{"formula": "NiTa3Nb2Ru6", "sg": "P4mm", "xc": "r²SCAN", "electronic density of states near the Fermi level (within about 0.4 eV) [states/eV per atom]": 0.856, "Voigt–Reuss–Hill shear modulus [GPa]": 80.93, "modulus of elasticity (Hill average) [GPa]": 219.0, "C11 [GPa]": 375.0, "C12 [GPa]": 200.1, "C13 [GPa]": 198.5}
{"formula": "lanthanum manganese rhodium boride (La2Mn4RhB4)", "sg": "Fmmm", "xc": "r²SCAN", "electronic density of states near the Fermi level (within about 0.4 eV) [states/eV per atom]": 0.511, "spin polarisation in the vicinity of the Fermi level [%]": -45.08, "largest local magnetic moment (spin contribution) [Bohr magnetons]": 2.527}